First-principles data

Crystal & Space group & Method & Electron effective mass [m_e] \\
\hline
tetragonal Ba₂O₄Po & I4/mmm & r2SCAN & 0.16 \\
tetragonal Br₅NiTl₂ & I4mm & r²SCAN+U+rVV10 & 0.69 \\
orthorhombic Pt₂ScSn₂V & Pmn2₁ & r2SCAN & 4.20 \\
monoclinic AsGeNaSe₃ & P2₁/m & r²SCAN+rVV10 & 0.23 \\
tetragonal CaF₄Mn & I4/mcm & r²SCAN+U & 0.57 \\
orthorhombic silver orthovanadate (Ag₃VO₄) & Pmn2₁ & r2SCAN & 0.85 \\
monoclinic Ca₃N₆PuTh₂ & C2/m & r2SCAN & 8.70 \\
orthorhombic lanthanum metaphosphate (LaP₃O₉) & C222₁ & r2SCAN & 19.00 \\